Relaxed structures from a DFT study of interstitial O at the coincidence interface of RuAl(110) with O-terminated α-quartz SiO2(0001)

They can include metastable forms and reference structures, such as a clean host or a free molecule. Learned potentials proposed many of the starting structures, and made any amorphous part.

A periodic cell (Al66O73Ru66Si30), relaxed in r2SCAN with the first 38 atoms held:
235
Lattice="0 8.4365 0 -14.9137 0 0 -0.4803 -0.4658 24.4985" pbc="T T T"
Si -7.204 1.386 21.048
Si -12.244 1.448 21.085
Si -4.684 5.603 21.059
Si -9.737 5.685 21.062
Si -2.287 1.564 21.209
Si -14.626 5.866 21.15
O -5.94 1.934 21.897
O -3.353 5.96 21.913
O -13.342 0.714 22.037
O -10.944 1.733 22.004
O -10.786 4.905 22.041
O -5.75 5.009 22.131
O -13.321 6.007 22.081
O -8.534 6.11 22.073
O -8.107 0.61 22.187
O -1.005 1.626 22.215
O -3.445 1.168 22.319
O -0.766 5.387 22.341
Al -2.356 5.418 23.339
Al -5.171 1.172 23.378
Al -14.395 1.254 23.397
Ru -10.044 3.383 23.498
Ru -6.549 3.363 23.513
Al -11.093 0.989 23.643
Al -8.234 5.227 23.639
Al -11.251 5.661 23.627
Ru -9.485 7.542 23.556
Ru -12.856 7.611 23.581
Ru -3.693 7.573 23.608
Al -8.305 1.555 23.715
Ru -0.801 3.388 23.709
Al -14.129 5.356 23.68
Ru -6.838 7.683 23.672
Al -2.236 1.227 23.808
Ru -3.743 3.349 23.796
Al -5.337 5.646 23.759
Ru -0.823 7.485 23.801
Ru -12.723 3.238 23.884
Ru -6.241 1.726 1.102
Ru -12.248 1.824 1.052
Ru -3.24 5.921 1.111
Ru -9.244 5.968 1.136
Ru -0.345 6.021 1.143
Ru -9.265 1.736 1.179
Ru -0.247 1.711 1.196
Ru -3.338 1.77 1.185
Al -7.769 3.849 1.16
Al -4.84 3.878 1.242
Ru -12.219 5.939 1.177
Ru -6.303 5.975 1.178
Al -10.741 8.058 1.157
Al -4.759 8.064 1.197
Al -1.741 3.831 1.289
Al -13.821 3.906 1.319
Al -10.639 3.887 1.308
Al -13.652 8.073 1.259
Al -7.78 8.079 1.256
Al -1.863 8.117 1.277
Al -13.697 1.749 3.315
Al -7.732 1.738 3.282
Al -1.792 1.746 3.298
Al -10.758 1.763 3.302
Al -4.812 1.761 3.309
Ru -9.221 3.845 3.332
Ru -12.238 3.865 3.329
Ru -6.287 3.875 3.281
Ru -3.287 3.854 3.307
Al -13.735 5.978 3.309
Al -10.722 5.961 3.307
Al -7.789 5.986 3.304
Al -4.748 5.964 3.266
Al -1.803 5.978 3.311
Ru -12.207 8.076 3.309
Ru -9.267 8.089 3.306
Ru -6.259 8.071 3.316
Ru -3.307 8.087 3.311
Ru -0.295 8.081 3.304
Ru -0.308 3.862 3.369
Ru -12.24 1.732 5.45
Ru -9.242 1.777 5.443
Ru -6.27 1.762 5.429
Ru -3.289 1.765 5.404
Ru -0.293 1.765 5.422
Al -13.692 3.878 5.449
Al -10.784 3.867 5.388
Al -7.709 3.876 5.397
Al -4.775 3.874 5.372
Al -1.819 3.872 5.439
Ru -12.234 6.004 5.447
Ru -9.256 5.959 5.445
Ru -6.25 5.988 5.387
Ru -3.279 5.989 5.41
Ru -0.316 5.981 5.431
Al -13.756 8.083 5.404
Al -10.709 8.091 5.422
Al -7.785 8.09 5.411
Al -4.762 8.099 5.426
Al -1.784 8.098 5.392
Al -7.722 6.02 7.446
Al -7.748 1.742 7.544
Al -13.744 1.8 7.539
Al -10.75 1.752 7.511
Al -1.799 1.79 7.484
Ru -9.238 3.865 7.495
Ru -6.263 3.866 7.535
Ru -3.343 3.892 7.513
Ru -0.303 3.883 7.519
Al -13.767 5.963 7.505
Al -10.756 5.995 7.523
Al -4.753 6.017 7.482
Ru -6.271 8.119 7.499
Ru -3.214 8.104 7.505
Al -4.74 1.773 7.552
Al -1.799 5.993 7.572
Ru -12.281 8.096 7.579
Ru -0.28 8.103 7.583
Ru -12.148 3.883 7.652
Ru -9.312 8.087 7.652
Al -4.715 8.222 9.442
Ru -7.848 3.96 9.545
Al -1.841 3.975 9.472
Ru -12.217 1.823 9.601
Al -13.909 3.85 9.628
Ru -12.331 5.874 9.643
Ru -6.251 5.994 9.586
Ru -9.172 6.068 9.582
Ru -9.294 1.673 9.676
Ru -0.357 1.747 9.711
Ru -6.244 1.838 9.736
Al -4.756 3.872 9.678
Al -1.784 8.045 9.69
Ru -13.606 8.068 9.71
Al -7.555 8.166 9.654
Ru -3.139 1.803 9.767
Ru -10.42 3.889 9.76
Ru -3.382 6.044 9.773
Ru -0.292 5.994 9.794
Ru -11.032 8.069 9.777
Ru -12.2 3.719 11.395
Al -7.806 2.492 11.547
Ru -9.211 7.723 11.464
Al -10.841 5.906 11.627
Al -4.926 6.673 11.594
Al -4.727 1.546 11.714
Al -7.563 5.74 11.747
Al -1.968 5.672 11.74
Al -1.375 2.607 11.773
Al -13.893 1.114 11.896
Al -10.555 1.566 11.985
Al -13.606 6.284 11.959
O -12.295 1.828 12.377
O -4.801 -0.101 12.62
O -2.253 3.975 12.656
O -7.553 4.168 12.682
O -14.443 7.995 12.822
O -9.148 2.402 12.904
O -13.512 4.634 12.883
O -6.343 6.52 12.949
O -14.89 2.385 13.02
O -11.961 6.644 12.96
O -10.248 0.187 13.125
O -4.502 2.596 13.091
O -1.774 6.626 13.173
Si -3.451 3.583 13.755
Si -5.803 7.803 13.815
Si -14.056 3.508 13.922
Si -8.498 3.546 13.859
Si -0.801 7.677 13.851
Si -11.233 7.69 13.99
O -6.887 0.445 14.329
O -1.68 0.53 14.327
O -4.185 4.911 14.32
O -9.595 4.523 14.5
O -12.331 0.155 14.755
O -12.948 2.757 14.862
O -15.002 4.368 14.915
O -7.559 2.912 15.004
O -2.694 2.877 14.995
O -10.311 6.945 15.095
O -4.989 7.266 15.099
O -15.034 7.045 15.18
Si -7.115 1.472 15.588
Si -2.092 1.502 15.561
Si -4.477 5.82 15.629
Si -12.335 1.488 15.67
Si -9.675 5.611 15.713
Si -14.658 5.64 15.855
O -10.813 1.761 16.171
O -13.085 5.68 16.224
O -8.174 5.832 16.264
O -5.731 1.644 16.388
O -0.763 1.855 16.394
O -3.102 6.025 16.439
O -8.305 0.948 16.542
O -3.191 0.86 16.563
O -5.627 5.187 16.587
O -10.625 5.076 16.902
O -13.232 1.158 16.974
O -0.6 5.453 17.201
Si -9.714 1.288 17.276
Si -4.558 1.135 17.381
Si -7.047 5.393 17.352
Si -12.107 5.384 17.476
Si -14.711 1.355 17.576
Si -2.142 5.543 17.641
O -10.148 -0.074 18.034
O -4.986 -0.248 18.079
O -7.466 4.022 18.1
O -2.593 4.082 18.126
O -0.371 -0.027 18.178
O -9.559 2.488 18.344
O -12.636 4.083 18.264
O -6.965 6.561 18.463
O -12.092 6.655 18.474
O -4.358 2.233 18.556
O -14.676 2.465 18.75
O -2.211 6.608 18.855
Si -3.549 3.439 19.245
Si -8.572 3.473 19.163
Si -6.013 7.635 19.196
Si -11.118 7.744 19.174
Si -13.658 3.542 19.388
Si -1.236 7.778 19.381
O -6.887 0.401 19.808
O -11.983 0.515 19.795
O -4.536 4.561 19.828
O -9.35 4.722 19.817
O -14.529 4.751 20.003
O -2.175 0.452 20.066
O -7.919 2.664 20.383
O -10.303 7.037 20.37
O -5.203 6.983 20.411
O -2.632 2.953 20.493
O -15.128 7.24 20.503
O -12.826 2.866 20.581

A periodic cell (Al66O73Ru66Si30), relaxed in r2SCAN with the first 38 atoms held:
235
Lattice="0 8.4365 0 -14.9137 0 0 -0.4803 -0.4658 24.4985" pbc="T T T"
Si -7.204 1.386 21.048
Si -12.244 1.448 21.085
Si -4.684 5.603 21.059
Si -9.737 5.685 21.062
Si -2.287 1.564 21.209
Si -14.626 5.866 21.15
O -5.94 1.934 21.897
O -3.353 5.96 21.913
O -13.342 0.714 22.037
O -10.944 1.733 22.004
O -10.786 4.905 22.041
O -5.75 5.009 22.131
O -13.321 6.007 22.081
O -8.534 6.11 22.073
O -8.107 0.61 22.187
O -1.005 1.626 22.215
O -3.445 1.168 22.319
O -0.766 5.387 22.341
Al -2.356 5.418 23.339
Al -5.171 1.172 23.378
Al -14.395 1.254 23.397
Ru -10.044 3.383 23.498
Ru -6.549 3.363 23.513
Al -11.093 0.989 23.643
Al -8.234 5.227 23.639
Al -11.251 5.661 23.627
Ru -9.485 7.542 23.556
Ru -12.856 7.611 23.581
Ru -3.693 7.573 23.608
Al -8.305 1.555 23.715
Ru -0.801 3.388 23.709
Al -14.129 5.356 23.68
Ru -6.838 7.683 23.672
Al -2.236 1.227 23.808
Ru -3.743 3.349 23.796
Al -5.337 5.646 23.759
Ru -0.823 7.485 23.801
Ru -12.723 3.238 23.884
Ru -6.245 1.726 1.102
Ru -12.25 1.824 1.053
Ru -3.242 5.918 1.111
Ru -9.248 5.968 1.137
Ru -0.347 6.018 1.144
Ru -9.268 1.736 1.181
Ru -0.247 1.709 1.197
Ru -3.34 1.769 1.182
Al -7.774 3.849 1.16
Al -4.846 3.877 1.241
Ru -12.222 5.936 1.178
Ru -6.306 5.973 1.177
Al -10.746 8.057 1.158
Al -4.762 8.062 1.196
Al -1.741 3.828 1.29
Al -13.821 3.904 1.321
Al -10.642 3.886 1.311
Al -13.653 8.07 1.259
Al -7.783 8.078 1.255
Al -1.867 8.114 1.275
Al -13.697 1.745 3.324
Al -7.741 1.737 3.282
Al -1.796 1.743 3.296
Al -10.767 1.759 3.307
Al -4.817 1.759 3.301
Ru -9.23 3.846 3.338
Ru -12.24 3.862 3.337
Ru -6.297 3.873 3.28
Ru -3.293 3.851 3.302
Al -13.736 5.974 3.315
Al -10.734 5.96 3.313
Al -7.794 5.984 3.301
Al -4.755 5.961 3.266
Al -1.806 5.972 3.314
Ru -12.214 8.072 3.311
Ru -9.272 8.086 3.304
Ru -6.265 8.069 3.314
Ru -3.313 8.083 3.308
Ru -0.301 8.076 3.3
Ru -0.31 3.857 3.371
Ru -9.255 1.782 5.448
Ru -6.275 1.761 5.416
Ru -3.3 1.759 5.395
Ru -0.301 1.759 5.423
Al -10.791 3.863 5.411
Al -7.72 3.872 5.402
Al -4.785 3.872 5.366
Al -1.833 3.867 5.429
Ru -9.262 5.957 5.448
Ru -6.262 5.986 5.388
Ru -3.29 5.985 5.409
Ru -0.319 5.972 5.439
Al -13.767 8.077 5.398
Al -10.712 8.085 5.412
Al -7.796 8.093 5.41
Al -4.773 8.093 5.422
Al -1.791 8.092 5.383
Ru -12.241 1.724 5.466
Al -13.692 3.865 5.456
Ru -12.244 5.991 5.464
Al -7.739 1.749 7.522
Al -4.75 1.77 7.54
Al -1.819 1.783 7.471
Ru -9.239 3.871 7.526
Ru -6.27 3.87 7.531
Ru -3.358 3.89 7.504
Ru -0.32 3.872 7.508
Al -13.765 5.945 7.537
Al -10.767 5.972 7.53
Al -7.735 6.026 7.453
Al -4.771 6.018 7.487
Ru -12.289 8.086 7.541
Ru -6.281 8.119 7.494
Ru -3.224 8.098 7.494
Al -13.749 1.789 7.551
Al -10.767 1.765 7.554
Al -1.81 5.987 7.567
Ru -9.343 8.112 7.644
Ru -0.288 8.092 7.581
Ru -12.175 3.847 7.686
Al -4.723 8.211 9.433
Al -1.861 3.975 9.456
Ru -9.197 6.093 9.525
Ru -9.225 1.693 9.639
Al -13.94 3.867 9.608
Ru -7.859 3.974 9.575
Ru -6.272 5.993 9.609
Ru -0.39 1.741 9.672
Ru -6.238 1.831 9.721
Al -4.771 3.874 9.675
Ru -12.293 5.87 9.702
Ru -13.641 8.038 9.683
Al -1.806 8.04 9.681
Ru -11.061 8.093 9.739
Al -7.54 8.137 9.667
Ru -12.306 1.815 9.815
Ru -3.16 1.801 9.762
Ru -10.398 3.87 9.791
Ru -3.391 6.039 9.766
Ru -0.307 5.983 9.79
Ru -9.371 8.02 11.334
Ru -12.23 3.579 11.464
Al -7.679 2.519 11.58
Al -4.941 6.681 11.589
Al -4.718 1.54 11.71
Al -1.473 2.58 11.728
Al -1.992 5.651 11.735
Al -10.764 5.761 11.697
Al -14.061 1.09 11.774
Al -7.558 5.687 11.829
Al -13.561 6.276 11.938
Al -10.515 1.825 11.975
O -9.173 6.208 12.416
O -4.788 -0.102 12.621
O -2.271 3.961 12.661
O -7.397 4.113 12.741
O -14.448 7.991 12.801
O -9 2.373 12.929
O -13.536 4.625 12.854
O -11.912 6.605 12.94
O -14.913 2.355 12.971
O -6.342 6.539 12.95
O -10.466 0.361 13.055
O -4.517 2.582 13.101
O -1.784 6.616 13.156
Si -3.464 3.565 13.765
Si -0.797 7.649 13.84
Si -5.786 7.807 13.822
Si -14.052 3.466 13.867
Si -8.396 3.535 13.902
Si -11.239 7.704 13.953
O -6.863 0.45 14.345
O -1.66 0.502 14.344
O -4.189 4.894 14.333
O -9.535 4.467 14.54
O -12.903 2.667 14.722
O -12.364 0.079 14.784
O -14.963 4.292 14.919
O -2.699 2.848 14.994
O -10.242 6.979 15.011
O -7.49 2.916 15.075
O -15.013 6.983 15.139
O -4.968 7.261 15.099
Si -12.323 1.451 15.64
Si -7.08 1.456 15.622
Si -2.08 1.483 15.567
Si -4.465 5.816 15.635
Si -9.635 5.641 15.669
Si -14.637 5.588 15.835
O -10.798 1.725 16.134
O -13.067 5.643 16.206
O -8.141 5.869 16.244
O -5.697 1.608 16.42
O -0.753 1.856 16.391
O -3.08 6.017 16.431
O -3.159 0.836 16.587
O -8.286 0.933 16.555
O -5.61 5.194 16.605
O -10.597 5.142 16.87
O -13.218 1.206 16.959
O -0.583 5.425 17.181
Si -9.705 1.284 17.263
Si -7.04 5.407 17.349
Si -4.522 1.113 17.409
Si -12.08 5.398 17.461
Si -14.695 1.377 17.573
Si -2.12 5.539 17.633
O -10.143 -0.066 18.037
O -4.95 -0.268 18.109
O -7.472 4.037 18.093
O -2.58 4.087 18.135
O -15.249 -0.008 18.189
O -9.563 2.502 18.316
O -12.586 4.098 18.273
O -6.961 6.568 18.466
O -12.096 6.674 18.453
O -4.33 2.224 18.572
O -14.655 2.496 18.735
O -2.178 6.619 18.834
Si -8.575 3.475 19.152
Si -6.008 7.634 19.205
Si -11.118 7.749 19.17
Si -3.537 3.444 19.252
Si -13.629 3.56 19.382
Si -1.216 7.791 19.378
O -6.88 0.404 19.807
O -11.984 0.517 19.794
O -4.531 4.565 19.825
O -9.353 4.719 19.817
O -14.51 4.766 19.992
O -2.166 0.46 20.057
O -7.922 2.657 20.367
O -10.309 7.033 20.365
O -5.211 6.984 20.43
O -2.625 2.962 20.505
O -15.126 7.246 20.512
O -12.821 2.869 20.581

A periodic cell (Al66O73Ru66Si30), relaxed in r2SCAN with the first 38 atoms held:
235
Lattice="0 8.4365 0 -14.9137 0 0 -0.4803 -0.4658 24.4985" pbc="T T T"
Si -7.204 1.386 21.048
Si -12.244 1.448 21.085
Si -4.684 5.603 21.059
Si -9.737 5.685 21.062
Si -2.287 1.564 21.209
Si -14.626 5.866 21.15
O -5.94 1.934 21.897
O -3.353 5.96 21.913
O -13.342 0.714 22.037
O -10.944 1.733 22.004
O -10.786 4.905 22.041
O -5.75 5.009 22.131
O -13.321 6.007 22.081
O -8.534 6.11 22.073
O -8.107 0.61 22.187
O -1.005 1.626 22.215
O -3.445 1.168 22.319
O -0.766 5.387 22.341
Al -2.356 5.418 23.339
Al -5.171 1.172 23.378
Al -14.395 1.254 23.397
Ru -10.044 3.383 23.498
Ru -6.549 3.363 23.513
Al -11.093 0.989 23.643
Al -8.234 5.227 23.639
Al -11.251 5.661 23.627
Ru -9.485 7.542 23.556
Ru -12.856 7.611 23.581
Ru -3.693 7.573 23.608
Al -8.305 1.555 23.715
Ru -0.801 3.388 23.709
Al -14.129 5.356 23.68
Ru -6.838 7.683 23.672
Al -2.236 1.227 23.808
Ru -3.743 3.349 23.796
Al -5.337 5.646 23.759
Ru -0.823 7.485 23.801
Ru -12.723 3.238 23.884
Ru -12.253 1.822 1.05
Ru -6.25 1.723 1.099
Ru -3.247 5.919 1.108
Ru -9.252 5.966 1.137
Ru -0.349 6.019 1.142
Ru -9.272 1.734 1.18
Ru -0.249 1.707 1.194
Ru -3.344 1.766 1.18
Al -7.781 3.848 1.154
Al -4.851 3.875 1.234
Ru -12.224 5.937 1.177
Ru -6.31 5.974 1.173
Al -10.749 8.056 1.157
Al -4.765 8.062 1.195
Al -1.745 3.827 1.282
Al -13.824 3.904 1.315
Al -10.646 3.884 1.307
Al -13.655 8.069 1.259
Al -7.79 8.076 1.254
Al -1.87 8.113 1.272
Al -13.699 1.742 3.32
Al -7.753 1.735 3.282
Al -1.801 1.744 3.29
Al -10.775 1.755 3.311
Al -4.83 1.756 3.295
Ru -9.238 3.84 3.33
Ru -3.302 3.849 3.288
Ru -12.248 3.855 3.327
Ru -6.306 3.872 3.267
Al -13.735 5.972 3.307
Al -10.739 5.956 3.312
Al -7.807 5.981 3.302
Al -4.765 5.962 3.258
Al -1.817 5.971 3.3
Ru -12.219 8.07 3.31
Ru -9.282 8.083 3.305
Ru -6.276 8.066 3.309
Ru -3.316 8.084 3.307
Ru -0.308 8.075 3.301
Ru -0.316 3.855 3.359
Al -4.801 3.869 5.338
Ru -6.291 1.758 5.412
Ru -3.309 1.754 5.382
Ru -0.304 1.751 5.416
Al -13.699 3.863 5.441
Al -10.805 3.853 5.389
Al -7.731 3.869 5.383
Al -1.845 3.864 5.402
Ru -6.272 5.984 5.379
Ru -3.303 5.989 5.394
Ru -0.331 5.967 5.408
Al -13.776 8.067 5.4
Al -10.725 8.081 5.423
Al -7.807 8.087 5.405
Al -4.787 8.094 5.417
Al -1.794 8.088 5.393
Ru -12.261 1.713 5.474
Ru -9.27 1.769 5.451
Ru -12.246 5.989 5.457
Ru -9.276 5.952 5.452
Al -1.82 1.772 7.45
Al -7.745 6.022 7.444
Al -7.766 1.737 7.526
Al -4.772 1.767 7.522
Ru -9.253 3.86 7.492
Ru -6.286 3.869 7.511
Ru -3.384 3.891 7.461
Ru -0.347 3.874 7.47
Al -13.789 5.94 7.495
Al -4.771 6.023 7.47
Al -1.832 6 7.533
Ru -6.301 8.116 7.491
Ru -3.249 8.106 7.492
Al -10.783 1.743 7.558
Al -13.787 1.785 7.578
Al -10.785 5.967 7.553
Ru -12.305 8.076 7.563
Ru -0.287 8.083 7.607
Ru -12.174 3.845 7.656
Ru -9.348 8.083 7.665
Al -1.932 3.974 9.402
Al -4.744 8.211 9.424
Al -13.894 3.836 9.509
Ru -7.852 3.984 9.53
Al -4.793 3.882 9.641
Ru -6.263 6.005 9.573
Ru -9.174 6.093 9.596
Ru -9.274 1.707 9.662
Ru -6.265 1.842 9.708
Ru -3.197 1.788 9.671
Ru -12.405 5.885 9.691
Ru -0.342 5.985 9.651
Ru -13.647 8.073 9.696
Al -1.81 8.06 9.686
Al -7.566 8.169 9.676
Ru -12.289 1.79 9.836
Ru -0.496 1.851 9.769
Ru -10.411 3.929 9.76
Ru -3.382 6.037 9.792
Ru -11.041 8.091 9.754
Ru -12.166 3.597 11.394
Al -7.736 2.524 11.538
Ru -9.267 7.82 11.477
Al -10.844 5.963 11.603
Al -4.967 6.676 11.582
Al -4.793 1.526 11.678
Al -7.602 5.813 11.739
Al -14.231 1.023 11.798
Al -0.832 3.331 11.823
O -0.322 5.197 11.823
Al -2.111 5.742 11.874
Al -10.47 1.768 11.957
Al -13.591 6.054 12.051
O -4.822 -0.103 12.587
O -2.298 4.021 12.7
O -7.522 4.224 12.658
O -14.59 7.949 12.787
O -8.972 2.352 12.942
O -11.985 6.682 12.931
O -6.382 6.554 12.953
O -10.442 0.353 13.075
O -14.674 2.44 13.059
O -4.472 2.534 13.062
O -13.095 4.53 13.075
O -2.074 6.812 13.229
Si -3.468 3.541 13.76
Si -5.797 7.819 13.811
Si -8.402 3.567 13.863
Si -0.921 7.694 13.863
Si -13.811 3.464 14.038
Si -11.257 7.719 13.951
O -6.85 0.481 14.344
O -4.26 4.851 14.314
O -1.617 0.618 14.396
O -9.542 4.51 14.484
O -12.373 0.071 14.816
O -14.859 4.316 14.921
O -12.766 2.666 14.956
O -2.712 2.908 15.044
O -7.467 2.963 15.031
O -10.24 6.974 14.979
O -15.113 6.969 15.121
O -4.969 7.258 15.074
Si -7.039 1.511 15.604
Si -2.054 1.564 15.622
Si -4.489 5.8 15.605
Si -9.655 5.637 15.657
Si -12.27 1.366 15.772
Si -14.654 5.626 15.851
O -10.739 1.605 16.217
O -13.095 5.756 16.247
O -8.172 5.862 16.254
O -5.638 1.669 16.373
O -0.712 1.927 16.439
O -3.102 5.991 16.405
O -3.117 0.883 16.642
O -8.198 0.978 16.594
O -5.633 5.208 16.594
O -10.635 5.12 16.832
O -13.203 1.105 17.056
O -0.613 5.41 17.18
Si -9.617 1.247 17.33
Si -7.054 5.413 17.348
Si -4.516 1.138 17.409
Si -12.094 5.417 17.466
Si -14.694 1.359 17.616
Si -2.155 5.524 17.619
O -4.983 -0.25 18.073
O -10.027 -0.106 18.114
O -7.469 4.039 18.096
O -2.607 4.069 18.123
O -0.393 -0.022 18.177
O -12.622 4.108 18.25
O -9.542 2.49 18.355
O -6.975 6.574 18.466
O -12.045 6.676 18.474
O -4.363 2.219 18.605
O -14.64 2.457 18.794
O -2.217 6.601 18.827
Si -8.561 3.485 19.168
Si -6.012 7.64 19.194
Si -11.082 7.753 19.2
Si -3.548 3.437 19.259
Si -13.625 3.558 19.394
Si -1.255 7.771 19.376
O -6.885 0.408 19.804
O -11.963 0.529 19.786
O -4.535 4.561 19.831
O -9.354 4.736 19.806
O -14.51 4.76 19.998
O -2.189 0.445 20.069
O -7.909 2.677 20.389
O -10.317 7.047 20.421
O -5.204 6.982 20.408
O -2.616 2.96 20.499
O -15.143 7.232 20.496
O -12.79 2.884 20.584

A periodic cell (Al66O73Ru66Si30), relaxed in r2SCAN with the first 38 atoms held:
235
Lattice="0 8.4365 0 -14.9137 0 0 -0.4803 -0.4658 24.4985" pbc="T T T"
Si -7.204 1.386 21.048
Si -12.244 1.448 21.085
Si -4.684 5.603 21.059
Si -9.737 5.685 21.062
Si -2.287 1.564 21.209
Si -14.626 5.866 21.15
O -5.94 1.934 21.897
O -3.353 5.96 21.913
O -13.342 0.714 22.037
O -10.944 1.733 22.004
O -10.786 4.905 22.041
O -5.75 5.009 22.131
O -13.321 6.007 22.081
O -8.534 6.11 22.073
O -8.107 0.61 22.187
O -1.005 1.626 22.215
O -3.445 1.168 22.319
O -0.766 5.387 22.341
Al -2.356 5.418 23.339
Al -5.171 1.172 23.378
Al -14.395 1.254 23.397
Ru -10.044 3.383 23.498
Ru -6.549 3.363 23.513
Al -11.093 0.989 23.643
Al -8.234 5.227 23.639
Al -11.251 5.661 23.627
Ru -9.485 7.542 23.556
Ru -12.856 7.611 23.581
Ru -3.693 7.573 23.608
Al -8.305 1.555 23.715
Ru -0.801 3.388 23.709
Al -14.129 5.356 23.68
Ru -6.838 7.683 23.672
Al -2.236 1.227 23.808
Ru -3.743 3.349 23.796
Al -5.337 5.646 23.759
Ru -0.823 7.485 23.801
Ru -12.723 3.238 23.884
Ru -6.246 1.72 1.101
Ru -12.252 1.818 1.052
Ru -3.243 5.912 1.109
Ru -9.25 5.96 1.137
Ru -0.347 6.012 1.144
Ru -9.269 1.729 1.179
Ru -0.247 1.703 1.197
Ru -3.34 1.763 1.181
Al -7.776 3.844 1.158
Al -4.846 3.87 1.24
Ru -12.222 5.93 1.178
Ru -6.306 5.967 1.176
Al -10.746 8.052 1.157
Al -4.761 8.057 1.195
Al -1.741 3.822 1.289
Al -13.822 3.898 1.32
Al -10.644 3.878 1.31
Al -13.654 8.063 1.258
Al -7.786 8.07 1.253
Al -1.866 8.108 1.273
Al -13.699 1.731 3.325
Al -10.769 1.745 3.306
Al -7.747 1.722 3.281
Al -4.816 1.744 3.297
Al -1.796 1.731 3.297
Ru -12.244 3.847 3.337
Ru -9.231 3.83 3.335
Ru -3.293 3.838 3.3
Ru -6.299 3.86 3.278
Al -10.734 5.945 3.314
Al -4.754 5.949 3.264
Al -13.736 5.961 3.314
Al -7.801 5.97 3.301
Al -1.805 5.959 3.309
Ru -12.216 8.058 3.31
Ru -9.275 8.071 3.302
Ru -6.268 8.054 3.31
Ru -3.311 8.069 3.304
Ru -0.3 8.064 3.299
Ru -0.308 3.843 3.371
Ru -6.276 1.739 5.405
Ru -3.3 1.743 5.393
Ru -0.302 1.74 5.428
Ru -9.266 1.755 5.445
Al -10.796 3.84 5.411
Al -7.726 3.849 5.399
Al -1.827 3.847 5.427
Al -4.787 3.854 5.359
Ru -6.265 5.964 5.384
Ru -3.286 5.966 5.403
Ru -0.322 5.954 5.432
Al -13.769 8.056 5.397
Al -10.717 8.061 5.409
Al -7.801 8.071 5.402
Al -4.769 8.072 5.412
Al -1.79 8.076 5.382
Ru -12.248 1.701 5.468
Al -13.692 3.847 5.462
Ru -9.265 5.931 5.451
Ru -12.243 5.969 5.462
Al -7.762 1.714 7.506
Al -4.743 1.749 7.531
Al -1.827 1.763 7.483
Ru -9.251 3.83 7.526
Ru -6.275 3.831 7.521
Ru -0.321 3.849 7.513
Ru -3.351 3.874 7.495
Al -13.776 5.92 7.521
Al -10.768 5.942 7.537
Al -7.735 6.003 7.452
Al -4.768 5.994 7.471
Ru -12.29 8.05 7.548
Ru -6.277 8.099 7.473
Ru -3.223 8.079 7.491
Al -10.782 1.722 7.552
Al -13.749 1.768 7.56
Al -1.806 5.968 7.565
Ru -9.347 8.065 7.642
Ru -0.286 8.072 7.586
Ru -12.169 3.825 7.709
Al -4.721 8.19 9.427
Al -1.867 3.949 9.46
Ru -7.816 3.974 9.546
Ru -9.254 1.669 9.646
Ru -6.271 1.808 9.604
Al -13.959 3.84 9.63
Ru -9.202 6.045 9.597
Ru -6.25 5.984 9.592
Al -7.598 8.116 9.601
Ru -0.403 1.723 9.677
Al -4.753 3.859 9.65
Ru -12.33 5.845 9.68
Ru -13.628 8.033 9.682
Al -1.815 8.032 9.686
Ru -11.04 8.079 9.739
Ru -12.301 1.788 9.835
Ru -3.211 1.784 9.802
Ru -10.391 3.871 9.817
Ru -3.386 6.021 9.761
Ru -0.312 5.973 9.787
Ru -12.245 3.58 11.449
Ru -9.285 7.787 11.445
Al -7.873 2.583 11.602
Al -10.841 5.885 11.643
Al -4.912 6.658 11.61
Al -1.5 2.562 11.735
Al -1.964 5.662 11.736
Al -14.077 1.095 11.781
O -6.441 1.642 11.789
Al -7.611 5.811 11.76
Al -4.68 1.5 11.857
Al -10.533 1.742 11.922
Al -13.622 6.263 11.933
O -4.705 -0.191 12.665
O -2.212 3.99 12.675
O -7.613 4.236 12.692
O -13.552 4.607 12.834
O -14.471 8.001 12.8
O -6.368 6.543 12.945
O -10.468 0.303 13.014
O -14.918 2.345 12.983
O -9.138 2.409 12.972
O -11.98 6.594 12.974
O -4.322 2.504 13.231
O -1.804 6.644 13.156
Si -3.357 3.595 13.827
Si -0.82 7.677 13.845
Si -5.789 7.797 13.83
Si -14.062 3.466 13.87
Si -8.491 3.574 13.901
Si -11.266 7.701 13.946
O -1.676 0.538 14.345
O -4.159 4.905 14.338
O -6.859 0.433 14.374
O -9.599 4.536 14.543
O -12.907 2.683 14.732
O -12.368 0.107 14.773
O -14.954 4.316 14.916
O -7.521 2.939 15.016
O -10.237 7.011 15
O -2.567 2.956 15.082
O -15.035 7.006 15.144
O -4.999 7.244 15.124
Si -12.317 1.468 15.644
Si -7.088 1.489 15.597
Si -2.056 1.518 15.586
Si -4.47 5.809 15.648
Si -9.652 5.683 15.697
Si -14.643 5.612 15.834
O -10.789 1.744 16.122
O -13.074 5.677 16.212
O -8.147 5.877 16.251
O -5.712 1.668 16.41
O -0.711 1.816 16.406
O -3.093 6.021 16.454
O -3.175 0.884 16.57
O -8.285 0.974 16.551
O -5.616 5.166 16.604
O -10.608 5.192 16.901
O -13.182 1.204 16.98
O -0.586 5.434 17.181
Si -9.707 1.296 17.26
Si -7.041 5.402 17.349
Si -4.541 1.147 17.392
Si -12.101 5.423 17.475
Si -14.661 1.356 17.595
Si -2.121 5.54 17.642
O -10.148 -0.063 18.022
O -4.967 -0.241 18.086
O -7.485 4.034 18.089
O -2.569 4.086 18.149
O -15.215 -0.029 18.208
O -9.581 2.505 18.326
O -12.598 4.111 18.272
O -6.95 6.565 18.464
O -12.12 6.693 18.473
O -4.34 2.236 18.574
O -14.643 2.481 18.751
O -2.173 6.62 18.844
Si -8.582 3.473 19.154
Si -6.001 7.64 19.197
Si -11.116 7.757 19.168
Si -3.538 3.446 19.257
Si -13.628 3.561 19.388
Si -1.21 7.79 19.386
O -6.88 0.401 19.81
O -11.977 0.528 19.791
O -4.533 4.567 19.826
O -9.355 4.718 19.82
O -2.16 0.469 20.049
O -14.515 4.766 19.992
O -7.926 2.654 20.366
O -10.304 7.034 20.358
O -5.197 6.986 20.416
O -2.631 2.963 20.513
O -15.131 7.25 20.531
O -12.814 2.876 20.587
